Calculated properties

r2SCAN on r2SCAN+rVV10 geometries run on 2H-MoS2 (space group P63/mmc) with Te replacing 1% of the S atoms (3.7×10²⁰ cm⁻³), bulk layered crystal, periodic array of neutral dopants, at the undoped r2SCAN+rVV10 lattice, no spin-orbit coupling (remark: not checked against measurements) finished: number of free carriers per dopant in the host's bands = 0.00
DD-RSH-CAM run on LiNbO3-type lithium metatantalate, Re_Ta center finished: zero phonon line (hole capture at charge +1) = 3.33 eV, relaxation energy (hole capture at charge +1) = 1.13 eV, mean phonon energy (hole capture at charge +1) = 90 meV, lower bound on the Huang Rhys factor (hole capture at charge +1) = 12.5, classical barrier to nonradiative capture (hole capture at charge +1) = 1.08 eV, emission peak if radiative (hole capture at charge +1) = 2.20 eV
HSE06 on r2SCAN geometries run on amorphous multicomponent oxide with In, Ga and Zn cations in a mole ratio of 3:2:1, O atom (of a hydroxyl; neighbours Zn at 2.01 Å (which has 5 O), Zn at 2.09 Å (6 O), Zn at 2.40 Å (6 O); H at 0.965 Å; 0.97 Å from the defect) at interstitial H (charge -1; as a hydroxyl; nearest metals Zn at 2.4 Å, Zn at 2.6 Å, Ga at 2.7 Å, In at 2.7 Å and In at 3.0 Å) (remark: such values missed their lab check; a learned potential made the glass; metals trap two of the electrons, and in HSE06 such forms are almost never as stable as charge +1; includes a lasting rearrangement of the glass) finished: quadrupole coupling C_Q of ¹⁷O = -6.48 MHz, field-gradient asymmetry η = 0.30
G0W0@ωB97X-D3(BJ)//ωB97X-D3(BJ) run on gaseous SiMe3(NEtMe), name: (ethylmethylamino)trimethylsilane finished: binding energy of occupied level 7 (counted from the highest, with levels of like energy grouped) = 13.8 eV, binding energy of occupied level 8 (counted from the highest, with levels of like energy grouped) = 14.3 eV, binding energy of occupied level 9 (counted from the highest, with levels of like energy grouped) = 14.9 eV, binding energy of occupied level 10 (counted from the highest, with levels of like energy grouped) = 15.2 eV, binding energy of occupied level 11 (counted from the highest, with levels of like energy grouped) = 15.7 eV, binding energy of occupied level 12 (counted from the highest, with levels of like energy grouped) = 16.7 eV